Calculated properties

3C-SiC (F-43m) with N on 1.56% of the C sites (7.6×10²⁰ cm⁻³), periodic array of neutral dopants, at the undoped r2SCAN lattice, no spin-orbit coupling
functional: r2SCAN
remark: the same calculation in HSE06 missed its lab check
calculated doping-induced band gap change between the host-like band edges: -0.013 eV

ZnO (P63mc) with Ti on 6.25% of the Zn sites (2.6×10²¹ cm⁻³), periodic array of neutral dopants, at the undoped r2SCAN lattice, no spin-orbit coupling
functional: HSE06 on r²SCAN geometries
remark: this method missed its lab check
calculated doping-induced band gap change between the host-like band edges: -0.170 eV

tetragonal SnO2 (P42/mnm) doped with 5.7×10²⁰ cm⁻³ Cl (1.04% of the O sites), periodic impurities in the neutral charge state, lattice vectors from r2SCAN before doping, defect point group C_2v, SOC off
functional: LAK on r²SCAN geometries
remark: the same calculation in HSE06 missed its lab check; another form is close in energy, and other methods may prefer it
calculated doping-induced band gap change between the host-like band edges: 0.002 eV

heavily scandium-doped InAs (F-43m, 1.1×10²¹ dopant atoms/cm³ on 6.25% of the indium sites), neutral dopants in a periodic supercell, lattice constants fixed at the undoped r2SCAN+rVV10 values, without SOC
functional: LAK on r²SCAN geometries
remark: the same calculation in HSE06 missed its lab check
calculated doping-induced band gap change between the host-like band edges: 0.333 eV

Si3Ge (P-4m2) with a substitutional Al concentration of 3.8×10²⁰/cm³ (3.12% of Ge lattice sites), ordered alloy phase, periodic dopants in the neutral charge state, undoped r2SCAN lattice vectors, spin-orbit effects omitted
functional: LAK on r²SCAN geometries
remark: the same calculation in HSE06 missed its lab check
calculated doping-induced band gap change between the host-like band edges: -0.037 eV

In-doped Ge (Fd-3m, 6.8×10²⁰ cm⁻³, 1.56 at.% substitutional In), periodic dopants in the neutral charge state, undoped r2SCAN lattice vectors, spin-orbit effects omitted, bottom of the conduction band taken at L
functional: r2SCAN
remark: the same calculation in HSE06 missed its lab check; the band edge that is followed isn't the host's outermost in this method
calculated doping-induced band gap change between the host-like band edges: -0.070 eV

Tl-doped Si (Fd-3m, 7.7×10²⁰ cm⁻³, 1.56 at.% substitutional Tl), neutral dopants in a periodic supercell, undoped r2SCAN lattice parameters, without SOC
functional: HSE06 on r²SCAN geometries
remark: this method missed its lab check
calculated doping-induced band gap change between the host-like band edges: -0.222 eV

ZnO (P63mc) with B on 6.25% of the Zn sites (2.6×10²¹ cm⁻³), periodic array of neutral dopants, at the undoped r2SCAN lattice, no spin-orbit coupling
functional: TASK on r²SCAN geometries
remark: the same calculation in HSE06 missed its lab check
calculated doping-induced band gap change between the host-like band edges: -0.313 eV

B-doped 3C-SiC (F-43m) with 3.12% of the Si sites substituted (1.5×10²¹ cm⁻³), neutral dopants in a periodic supercell, undoped r2SCAN lattice parameters, without SOC
functional: TASK on r²SCAN geometries
remark: the same calculation in HSE06 missed its lab check
calculated doping-induced band gap change between the host-like band edges: -0.022 eV

InAs (F-43m) with Bi on 3.12% of the As sites (5.6×10²⁰ cm⁻³), periodic array of neutral dopants, at the undoped r2SCAN+rVV10 lattice, no spin-orbit coupling
functional: r2SCAN
remark: the same calculation in HSE06 missed its lab check
calculated doping-induced band gap change between the host-like band edges: -0.043 eV

Sn-doped Ge (Fd-3m, 8.1×10²⁰ cm⁻³, 1.85 at.% substitutional Sn), periodic dopants in the neutral charge state, undoped r2SCAN lattice vectors, spin-orbit effects omitted, bottom of the conduction band taken at L
functional: HSE06 on r²SCAN geometries
remark: this method missed its lab check; the band edge that is followed isn't the host's outermost in this method
calculated doping-induced band gap change between the host-like band edges: -0.006 eV

heavily doped InGaZnO4 (R3m) in which 1.4×10²¹ germanium atoms per cm³ replace 11.1% of the indium atoms, crystal with separate Ga and Zn layers, neutral dopants in a periodic supercell, undoped r2SCAN lattice parameters, without SOC
functional: LAK on r²SCAN geometries
remark: the same calculation in HSE06 missed its lab check
calculated doping-induced band gap change between the host-like band edges: -0.176 eV

heavily aluminum-doped InAs (F-43m, 1.1×10²¹ dopant atoms/cm³ on 6.25% of the indium sites), neutral dopants in a periodic supercell, lattice constants fixed at the undoped r2SCAN+rVV10 values, without SOC
functional: HSE06 on r²SCAN geometries
remark: this method missed its lab check
calculated doping-induced band gap change between the host-like band edges: 0.058 eV

Ge (Fd-3m) with Te on 3.12% of the Ge sites (1.4×10²¹ cm⁻³), periodic array of neutral dopants, at the undoped r2SCAN lattice, no spin-orbit coupling, conduction band edge taken at L
functional: r2SCAN
remark: the same calculation in HSE06 missed its lab check; the band edge that is followed isn't the host's outermost in this method
calculated doping-induced band gap change between the host-like band edges: 0.011 eV

4H-SiC (P63mc) with Al on 2.08% of the Si sites (1.0×10²¹ cm⁻³), periodic array of neutral dopants, site beside 4 C (hexagonal), at the undoped r2SCAN lattice, site symmetry 3m, no spin-orbit coupling
functional: r2SCAN
remark: the same calculation in HSE06 missed its lab check; another form is close in energy, and other methods may prefer it
calculated doping-induced band gap change between the host-like band edges: -0.005 eV

β-Ga2O3:La (C2/m) with [La] = 1.6×10²¹ cm⁻³ (4.17% of the Ga sites), charge-neutral periodic doping, site bonded to 6 oxygen atoms, cell fixed to the undoped r2SCAN lattice, dopant site symmetry m, no spin-orbit interaction
functional: HSE06 on r²SCAN geometries
remark: this method missed its lab check; other states lie between the host-like edges
calculated doping-induced band gap change between the host-like band edges: 0.169 eV